Computed values

At the WC level, the L10 iron platinum (110) surface (space group P4/mmm) (5.7 Å thick film) shows an electronic DOS in a window of about ±0.2 eV centered on the Fermi energy of 1.020 states/eV per atom, a spin polarisation of the electronic states near the Fermi level of -44.91 % and a maximum site-projected spin moment of 3.117 Bohr magnetons.
At the DFT (LDA) level, the PbCdSeTe (11-20) surface (space group R3m) (4.2 Å thick film) shows a specific surface energy of 0.3 J m⁻².
At the DFT-PBE level, a Cu dopant on a Mg site (Cu(Mg)) in potassium magnesium arsenide (KMgAs) (space group P4/nmm) (on 1 of 8 sublattice sites) (remark: doubtful) shows a net magnetic moment of the simulation cell (spin only) of 0.332 Bohr magnetons and a maximum site-projected spin moment of 0.050 Bohr magnetons.
At the PW91 level, the rubidium auride (110) surface (space group Pm-3m) (11.9 Å thick film) shows a calculated Eg (direct) of 0.996 eV.
According to PBE+D3(BJ), AgAuIn2N2I2 (space group C2) has a ΔE_mix vs. I212121 AgInNI and I212121 AuInNI of -8.624 meV atom⁻¹.
At the DFT-PBEsol level, the (100) facet of indium scandium oxide (InScO3) (space group C2/m) (5.7 Å thick film) shows a calculated bandgap energy of 2.0 eV.
According to DFT-PBEsol, the Sn2STe (11-20) surface (space group R-3m) (8.5 Å thick film) has an ionisation energy of 4.5 eV.
At the PBE+D4 level, the HInO2 (100) surface (space group Pmn2_1) (6.7 Å thick film) (remark: doubtful: it includes the strain energy of another functional's geometry) shows a specific surface energy of 1.3 J m⁻².
At the DFT (LDA) level, a Hg dopant on a Zn site (Hg(Zn)) in zinc monoxide (space group F-43m) (on 1 of 16 sublattice sites) (remark: doubtful: it includes the strain energy of another functional's geometry) shows an energy of substitution of 2.7 eV.
At the DFT (LDA) level, Nb3Te4 (space group P63/m) shows an electronic DOS in a window of about ±0.4 eV centered on the Fermi energy of 0.451 states/eV per atom.
According to DFT-PBEsol, GaAl2BAs4 (space group Cm) has a calculated maximum bandgap in the neighbourhood of the Fermi energy of 0.223 eV and a calculated gap between the highest occupied and lowest unoccupied levels of 0.223 eV.
At the DFT-PBE level, the magnesium dicarbide (001) surface (space group I4/mmm) (8.4 Å thick film) shows a calculated bandgap energy of 2.7 eV.
According to DFT-PBE, Ta3ZrNb2Sn2 intermetallic (space group Pmm2) (remark: doubtful: it includes the strain energy of another functional's geometry) has a heat of formation of -0.1 eV atom⁻¹.
According to DFT-PBEsol, the (110) surface of ZnTe (space group F-43m) (4.3 Å film) has a specific surface energy of 0.3 J m⁻². Experimentally, it has a surface energy of 0.56 J/m² ((110) face, fracture energy, fracture experiments).
According to optB86b-vdW, a two-dimensional (2D) nanosheet of tungsten molybdenum telluride (WMoTe4) (space group Pmn2_1) (2L) has an electronic DOS in a window of about ±0.2 eV centered on the Fermi energy of 0.237 states/eV per atom.
At the DFT-PBE level, the (11-20) facet of indium gallium phosphide (InGaP2) (space group P3m1) (8.1 Å thick film) shows an ionisation energy of 5.4 eV.